First-principles data

Formula  Case  Functional  E(ε) − E(0) [meV/atom]  Axial stress under uniaxial loading (tensile positive) [GPa]
rhombohedral Bi2Te3  +3% uniaxial strain along [11-20], other dimensions held  rVV10  6.453  1.849
CdI2-type SiS2  +1% uniaxial strain along [11-20], other dimensions held  rev-vdW-DF2  1.023  1.914